Computed values

DFT-r2SCAN predicts that the neutral W_Mo defect (14-fold site) in Mo2N4Ta3W (space group P4mm, tetragonal) (40-atom cell) has a density of states within about 0.4 eV of the Fermi energy of 0.303 states/eV per atom.
MS-B86bl gives AgMgPdSr (space group R3m, rhombohedral) a density of states within about 0.4 eV of the Fermi energy of 0.381 states/eV per atom.
GAM predicts that Hf substituting for Ti in TiW7 (space group P4/mmm) (1 in 4) has a density of states within about 0.4 eV of the Fermi energy of 0.441 states/eV per atom.
DFT-PBEsol predicts that AgCr2Se4 (space group I4_1/amd, tetragonal) has a density of states within about 0.4 eV of the Fermi energy of 0.397 states/eV per atom, a spin polarization around the Fermi energy of 63.17 % and a largest local spin magnetic moment μ_spin of 2.799 μ_B.